crystal  symmetry  method  result
RhSn₂ intermetallic  No. 225  N12  elastic modulus C44 34.92 GPa; ν (Hill average) 0.351; polycrystalline longitudinal elastic wave velocity v_l 4.203 km/s; polycrystalline transverse sound velocity 2.012 km/s; elastic-constant Debye temperature T_D 243.9 K
TaTi4C5  I4/m  PET-OMAD-S (machine-learned potential)  elastic modulus C44 141.1 GPa; ν (Hill average) 0.230; polycrystalline longitudinal elastic wave velocity v_l 8.255 km/s; polycrystalline transverse sound velocity 4.886 km/s; elastic-constant Debye temperature T_D 745.5 K
molybdenum vanadium nitride (MoVN₂)  No. 174  PET-MAD-S 1.6 (machine-learned potential)  elastic modulus C44 181.1 GPa; ν (Hill average) 0.229; polycrystalline longitudinal elastic wave velocity v_l 8.328 km/s; polycrystalline transverse sound velocity 4.935 km/s; elastic-constant Debye temperature T_D 773.3 K
ordered In₀.₂₅Al₀.₇₅Se  No. 186  PET-MAD-S 1.6+D3(BJ) (machine-learned potential)  elastic modulus C44 8.33 GPa; ν (Hill average) 0.259